Computed values

DD-r²SCANH with spin-orbit coupling run on In2Mg3S6 (space group #146) finished: excess of the least direct gap over the band gap by DD-r2SCANH = 0.00 eV
DD-r²SCANH run on Mg2Na2Si5O13 (space group #12) finished: excess of the least direct gap over the band gap by DD-r2SCANH = 0.04 eV
DD-r²SCANH with spin-orbit coupling run on CsZnScS3 (space group Cmcm) finished: excess of the least direct gap over the band gap by DD-r2SCANH = 0.07 eV
DD-r²SCANH with spin-orbit coupling run on NaBiO2 (space group C2/c) finished: excess of the least direct gap over the band gap by DD-r2SCANH = 0.00 eV
DD-r²SCANH with spin-orbit coupling run on CdAsP (space group #33) finished: excess of the least direct gap over the band gap by DD-r2SCANH = 0.13 eV
DD-r²SCANH with spin-orbit coupling run on RaTe3O8 (space group #84) finished: excess of the least direct gap over the band gap by DD-r2SCANH = 0.05 eV
DD-r²SCANH with spin-orbit coupling run on Mg2GaSbN4 (space group Pc) finished: excess of the least direct gap over the band gap by DD-r2SCANH = 0.00 eV
DD-r²SCANH with spin-orbit coupling run on In2Te2Se (space group #9) finished: excess of the least direct gap over the band gap by DD-r2SCANH = 0.00 eV